Computed values

gas-phase protolysis Rh(acac)3 + HI → Rh(acac)2I + Hacac, Hacac: acetylacetone (enol), acac: acetylacetonate by r2SCAN-D4//ωB97X-D3(BJ) (remark: the same calculation in ωB97M-V missed its lab check on transition metals' reaction enthalpies) => enthalpy of reaction at 298 K 41.7 kJ/mol
bixbyite In2O3 (Ia-3), C on O's site next to interstitial H, charge -1, C1 symmetry, local vibrational mode: the 4th highest of 4, a bend or wag of H across its bond to C by r²SCAN => harmonic wavenumber 667 1/cm, harmonic frequency with ¹³C substituted for ¹²C at the defect C atom 663 1/cm
the gas-phase dissociative electron attachment e⁻ + LuH2 → LuH + H⁻ by B2GP-PLYP-D3(BJ)//ωB97X-D3(BJ) (remark: not checked against measurements) => thermodynamic threshold (T = 0 K) 1.65 eV
butanal adsorbed on hydroxylated α-Al2O3(0001), with 15.3 bridging OH per nm², non-dissociative adsorption, θ = 0.73 nm⁻² by rev-vdW-DF2//r2SCAN+rVV10 (remark: not checked against measurements) => E_ads (negative for stable adsorption) -0.64 eV
the reaction 6 RhSi(s) + Si2H6(g) → 2 Rh3Si4(s) + 3 H2(g) by r2SCAN+rVV10//rev-vdW-DF2 (remark: not checked against measurements) => E_elec(products) − E_elec(reactants) -0.64 eV, ΔG_rxn (200 °C, each gas at 1 bar) -1.62 eV, ΔG_rxn (300 °C, each gas at 1 bar) -1.81 eV, ΔG_rxn (400 °C, each gas at 1 bar) -1.99 eV
gaseous P(CF3)3, name: tris(trifluoromethyl)phosphine by r2SCAN-D4//ωB97X-D3(BJ) (remark: not checked against measurements) => first adiabatic ionization energy 10.33 eV, AEA 0.83 eV, anion VDE 2.85 eV
stack of h-BN on monolayer MoS2, int. 2 by r2SCAN+rVV10 (remark: the same calculation in HSE06 missed its lab check) => valence band offset (VBM of monolayer MoS2 less that of h-BN) 0.11 eV, conduction band offset (CBM of h-BN less that of monolayer MoS2) 2.89 eV
cubic indium phosphide (F-43m), molybdenum substituting for indium, charge state +1, 2 unpaired electrons, free-carrier scattering neglected, defect concentration 1 × 10²⁰ cm⁻³, T = 300 K, RTA by HSE06 (partly with r2SCAN force constants) + T-matrix and Boltzmann transport (remark: the same calculation in r2SCAN missed its lab check on dopants that give free carriers; the defect's scattering is probably a little low; leaves out scattering by the defect's spin or reorientation) => upper cutoff frequency for 50% of the cumulative phonon thermal conductivity 1.4 THz, MFP below which phonons contribute 50% of the lattice thermal conductivity 590 nm
α-cristobalite SiO2(101) with 4.9 single silanols per nm², reaction O-HfI3* + H2O + H2O → O-HfI2(OH)* + HI + H2O (co-reactant's ligand exchange; following O-H* + HfI4 → O-HfI3* + HI; the grafted Hf is bonded to one O and one OH of the surface), 1.63 nm² cell by ωB97M-V//r2SCAN+rVV10 (remark: not checked against measurements) => E_coads of both molecules before reaction, negative = bound -1.77 eV, reaction energy from separated reactants to separated products 0.07 eV
gaseous V(NH2), name: amidovanadium by binary-encounter-Bethe (BEB) theory on Hartree-Fock orbitals with an ωB97M-V threshold (remark: not checked against measurements; Hartree-Fock's electronic state may differ from DFT's) => total electron-impact ionization cross section at 8 eV 0.470 Å², total electron-impact ionization cross section at 10 eV 1.05 Å², total electron-impact ionization cross section at 12 eV 1.75 Å², total electron-impact ionization cross section at 15 eV 2.76 Å², total electron-impact ionization cross section at 20 eV 4.19 Å², total electron-impact ionization cross section at 30 eV 5.84 Å²
PtGe2 (Pnnm), r2SCAN structure, axes c < a < b by PBEsol + Boltzmann transport with a constant mean free path (remark: not checked against measurements) => orbital MR (B ⊥ I, Bλ = 100 T nm, three-axis average) 1.8 %, orbital MR (B ⊥ I, Bλ = 1000 T nm, three-axis average) 57 %, ordinary (orbital) longitudinal magnetoresistance averaged over three axes at a field–mean-free-path product of 100 T nm 0.69 %, ordinary (orbital) longitudinal magnetoresistance averaged over three axes at a field–mean-free-path product of 1000 T nm 16 %
reaction RuOF4(g) + 3 CH3OH(g) → Ru(s) + 2 CF2O(g) + CO2(g) + 6 H2(g) by r2SCAN+rVV10//rev-vdW-DF2 (remark: this method missed its lab check, putting depositions too far uphill) => E_elec(products) − E_elec(reactants) -0.38 eV, ΔG_rxn (200 °C, each gas at 1 bar) -4.18 eV, ΔG_rxn (300 °C, each gas at 1 bar) -4.72 eV, ΔG_rxn (400 °C, each gas at 1 bar) -5.29 eV